Simulation summary

Within transition-state theory on r²SCAN+rVV10, methoxo(methyl)bis(methylcyclopentadienyl)hafnium adsorbed on a full inhibitor layer of ethanol (bound by EtOH + OH* → C2H5O* + H2O; 5.9 per nm²) on amorphous HfO2 film surface with an areal OH density of 6.7/nm² (1.19 nm² cell) (remark: not checked against measurements; one patch of a glass that a learned potential made; with estimated vibrations) is found to have an Arrhenius E_des for intact molecular desorption at 250 °C of 0.73 eV, a log10 A (s⁻¹), molecular desorption, 250 °C of 18.8, a 150 °C rate constant for desorption as the intact molecule, as log10(k/s⁻¹) of 10.1, a 250 °C rate constant for desorption as the intact molecule, as log10(k/s⁻¹) of 11.8 and a 350 °C rate constant for desorption as the intact molecule, as log10(k/s⁻¹) of 12.9.
Bis(ethylcyclopentadienyl)ruthenium adsorbed on a full inhibitor layer of octylphosphonic acid (bound by OctPO3H2 + OH* → PC8H18O3* + H2O; 4.1 per nm²) on amorphous SiO2 with 4.1 OH per nm² (1.45 nm² cell) was studied in r²SCAN+rVV10 (remark: not checked against measurements; one patch of a glass that a learned potential made; the slab has a lower form), where its adsorption energy for molecular (undissociated) adsorption, negative if favourable equals -0.62 eV.
HfCl4 adsorbed on a full inhibitor layer of benzenethiol (bound by PhSH → C6H5S* + ½ H2; 2.0 per nm²), less one molecule per cell, on bare W(110) (1.48 nm² cell) was studied in rev-vdW-DF2//r²SCAN+rVV10 (remark: not checked against measurements), where its adsorption energy for molecular (undissociated) adsorption, negative if favourable equals -2.85 eV.
Within transition-state theory on r²SCAN+rVV10, H2O adsorbed on a full inhibitor layer of butanoic acid (bound by nPrCOOH → C4H7O2* + ½ H2; 6.1 per nm²) on bare Cu(111) (1.48 nm² cell) (remark: this method missed its lab check on layers' densities and losses; includes a rearrangement of the surface; may be too slow, as its settled product isn't used) is found to have an Arrhenius E_des for intact molecular desorption at 250 °C of 0.72 eV, a log10 A (s⁻¹), molecular desorption, 250 °C of 17.1, a 150 °C rate constant for desorption as the intact molecule, as log10(k/s⁻¹) of 8.4, a 250 °C rate constant for desorption as the intact molecule, as log10(k/s⁻¹) of 10.1, a 350 °C rate constant for desorption as the intact molecule, as log10(k/s⁻¹) of 11.2 and a 450 °C rate constant for desorption as the intact molecule, as log10(k/s⁻¹) of 12.0.
Within transition-state theory on optB88-vdW//r²SCAN+rVV10, the reaction [C3H3N2]* + Ru(EtCp)2 → EtCp* + [C3H3N2]Ru(EtCp)* (Ru(EtCp)2 = bis(ethylcyclopentadienyl)ruthenium) at a full inhibitor layer of imidazole (bound by imidazole → C3H3N2* + ½ H2; 3.9 per nm²) on clean TiN(100) (1.78 nm² cell, gas at 10 Pa) (remark: not checked against measurements; from a constrained structure, not a true saddle; other bonds change too; the product can fall back, so it assumes a further step that takes 1 s; with estimated vibrations) is found to have a log10 of the site-normalised net rate (s⁻¹) at 150 °C, parallel reactions not considered of -6.6, a log10 of the site-normalised net rate (s⁻¹) at 250 °C, parallel reactions not considered of -6.3 and a log10 of the site-normalised net rate (s⁻¹) at 350 °C, parallel reactions not considered of -7.5.
Within transition-state theory on r²SCAN+rVV10, the reaction [C4H9S]* + TiBr4 → Br* + [C4H9S]TiBr3 at a full inhibitor layer of butanethiol (bound by BuSH → C4H9S* + ½ H2; 5.7 per nm²), less one molecule per cell, on clean ruthenium (0001) surface (1.57 nm² cell, gas at 10 Pa) (remark: not checked against measurements; from a constrained structure, not a true saddle; the products lie above the transition state; the top may be a constrained point on the way into the layer; with estimated vibrations) is found to have a log10 of the reaction probability at 400 °C of -5.2.